First-principles data

OCH3-covered SiO2(101) in the α-cristobalite phase with an areal density of 4.9 OCH3/nm², reaction MoCl5 → MoCl4* + Cl* (opening one of the surface's Si-O bonds), cell footprint 1.63 nm²
functional: rev-vdW-DF2//r²SCAN+rVV10
remark: r2SCAN+rVV10 missed its lab check on barriers; a lower path may exist
activation energy Ea referenced to the adsorbed state: 2.92 eV
apparent barrier (transition state vs. separated reactants): 2.30 eV

bare Ru(0001), reaction Ru(acac)2(CO)2 → Ru(acac)2(CO)* + CO* (Ru(acac)2(CO)2 = bis(acetylacetonato)dicarbonylruthenium) at a full inhibitor layer of acetylacetone (enol) (bound by Hacac → C5H7O2* + ½ H2; 2.5 per nm²), 1.57 nm² cell
functional: rev-vdW-DF2//r²SCAN+rVV10
remark: not checked against measurements; a higher saddle may lie on the way; from a constrained structure, not a true saddle
apparent barrier (transition state vs. separated reactants): 0.70 eV
activation energy Ea referenced to the adsorbed state: 1.35 eV
shift of the transition-state energy by the inhibitor, inhibited less uninhibited surface, each at its best site: 3.70 eV

bare Mo(110), tris(tert-butoxy)(hydroxy)silane adsorbed on a full inhibitor layer of butanethiol (bound by BuSH → C4H9S* + ½ H2; 5.9 per nm²), less one molecule per cell,, 1.54 nm² cell
functional: r²SCAN+rVV10
interatomic distance of the closest molecule–inhibitor hydrogen–hydrogen pair: 2.01 angstrom
precursor Si height above the top non-hydrogen atom of the undisturbed layer: 2.4 angstrom
net QTAIM (Bader) charge of the adsorbed species: 0.00 e

amorphous WO3 with 4.1 OH per nm² (a model of tungsten's native oxide), H2 adsorbed on a full inhibitor layer of butylphosphonic acid (bound by BuPO3H2 + OH* → PC4H10O3* + H2O; 1.4 per nm²), 1.46 nm² cell, gas at 10 Pa
functional: transition-state theory on HSE06-D3(BJ)//r²SCAN+rVV10
remark: r2SCAN+rVV10 missed its lab check on layers' densities and losses; one patch of a glass that a learned potential made
log₁₀ of the equilibrium fractional surface coverage of the undissociated molecule at 250 °C, reactions excluded: -8.1